First-principles data

Calculations on the reaction Mg-O-H* + SiCl4 → Mg-O-SiCl3* + HCl (next cycle's ligand exchange; following O-H* + MgCp2 → O-Mg(C5H5)* + CpH and then O-Mg(C5H5)* + H2O → O-Mg(OH)* + CpH; the grafted Mg is bonded to two O and one OH of the surface) on α-cristobalite SiO2(101) with a single-silanol density of 4.9 nm⁻² (cell area 1.63 nm²) with HSE06-D3(BJ)//r2SCAN+rVV10 (remark: r2SCAN+rVV10 missed its lab check on barriers; a higher saddle may lie on the way; the starting surface has a lower form) yield an activation energy from an intermediate of 0.43 eV, a ΔE‡ relative to separated reactants of -1.08 eV, a reverse barrier, transition-state energy minus that of an intermediate of 0.23 eV and an overall barrier for reaction and desorption, taken as the largest uphill energy difference from any earlier to any later state of 0.73 eV.
With HSE06-D3(BJ)//r2SCAN+rVV10, we obtain for the reaction Ga(C2H5)2* → GaC2H5* + H* + C2H4(g) (β-hydride elimination; the group's β H atom goes to a surface Ge atom that is three or more bonds from its site) at the two atoms of one dimer (Ge-Ga(C2H5)2 and Ge-H) on otherwise bare Ge(001)-(2×1) (2.56 nm² supercell) (remark: not checked against measurements; the surface rearranged as it relaxed) an E_a of 1.06 eV and a ΔE‡_rev (adsorbed products) of 0.72 eV.
Calculations on the etch step CCl4(g) → CCl3 (on 1 Si) + Cl (on 1 Si) (CCl4 breaking its C-Cl bond) on bare Si(111), with adatoms and rest atoms (2×2) (1.54 nm² cell) with HSE06-D3(BJ)//r2SCAN+rVV10 (remark: not checked against measurements) yield an E_a from the adsorbed state of 0.43 eV, an energy of the transition state relative to the isolated reactants of -0.28 eV, a reverse barrier of 3.61 eV and an overall activation barrier (maximum energy increase from any state to a subsequent one) of 0.43 eV.